First-principles data

Calculations on a Si-on-Mg antisite in wurtzite-stannite Cu2MgSiSe4 with r2SCAN with HSE06 band edges yield a charge-state transition level (2+/1+) referenced to the VBM of 0.61 eV, a charge-state transition level (2+/1+) under the CBM of 1.49 eV, a charge-state transition level (1+/0) referenced to the VBM of 0.80 eV, a charge-state transition level (1+/0) under the CBM of 1.30 eV, a charge-state transition level (0/1−) referenced to the VBM of 1.83 eV and a charge-state transition level (0/1−) under the CBM of 0.27 eV.

Calculations on As migration by the vacancy mechanism in Si3N4 (space group P63/m) (β-phase, on N's site, paired with a vacancy of N, charge +1) with DFT-r2SCAN yield an E_mig along [0 0 1] of 4.91 eV, an energy of the highest-lying transition state in which the impurity atom moves of 3.99 eV and a three-dimensional diffusion barrier (upper limit) of 5.15 eV.

With DFT-r2SCAN, we obtain for the (100) surface of B11 ZrAg (space group P4/nmm) (ending in half a plane of ZrAg over ZrAg) a WF of 3.34 eV.

With r2SCAN with HSE06 band edges, we obtain for interstitial Mg in schafarzikite-type MgSb2O4 (remark: further charges may be stable) a FWHM at 300 K of the luminescence from hole capture by a centre of charge +1 of 0.50 eV.

Calculations on the orthorhombic ScMn2BC (100) surface (space group Cmcm) (ScMn2BC-terminated, with ScMn2BC beneath) with DFT-r2SCAN yield a WF of 3.81 eV.

With DFT-r2SCAN, we obtain for the neutral O vacancy in rhombohedral Ba3In(BO3)3 (space group R-3) (18f (0.05, 0.16, 0.38), under oxygen-rich growth conditions) an E_f (unrelaxed) of 6.32 eV and a net moment change of 0.0 μB.

Calculations on Ba vacancy in Ba3Al3As5 (space group R-3c) (site 12c at 0 0 0.1, in the growth that favours it most) with r2SCAN+rVV10 with HSE06 band edges yield a formation energy E_f of the defect with charge 0 for a Fermi level at the top of the valence band of 2.09 eV, a formation energy E_f of the defect with charge -1 for a Fermi level at the top of the valence band of 2.16 eV and a formation energy E_f of the defect with charge -2 for a Fermi level at the top of the valence band of 2.47 eV.

With r2SCAN with HSE06 band edges, we obtain for O vacancy in Ba2PtZrO6 (space group Fm-3m) (in the growth that favours it most) (remark: further charges may be stable) a formation energy E_f of the defect with charge +2 for a Fermi level at the top of the valence band of 0.21 eV, a formation energy E_f of the defect with charge +1 for a Fermi level at the top of the valence band of 0.65 eV and a formation energy E_f of the defect with charge 0 for a Fermi level at the top of the valence band of 1.79 eV.

With DFT-HSE06, we obtain for F on the Se site in monoclinic AgBi2Se3Cl (space group P2_1/m) (Wyckoff position 2e at (0.69, 0.25, 0.59)) a charge-state transition level (1+/0) referenced to the VBM of 1.10 eV and a charge-state transition level (1+/0) under the CBM of 0.00 eV.

Calculations on monoclinic AlTeSe4 (space group P2/m) with r2SCAN+rVV10 yield a NN Al–Se separation of 2.57 Å and a NN Te–Se separation of 2.71 Å.

Calculations on a (100) slab of monoclinic Zn2O(SO4) (space group C2/m) (terminated by 2 O, with Zn beneath) with DFT-r2SCAN yield a perpendicular relaxation of the outermost oxygen atoms away from the slab's central plane of -0.04 Å.

With DFT-r2SCAN, we obtain for the complex formed by the Hf vacancy and F on the O site in monoclinic ordered Hf0.5Zr0.5O2 (space group Pc) (ordered alloy) (remark: the host may rearrange around F_O–v_Hf(0); F_O–v_Hf can rearrange into a lower defect) a metastable charge-state transition level (0/1−) referenced to the VBM of 0.97 eV.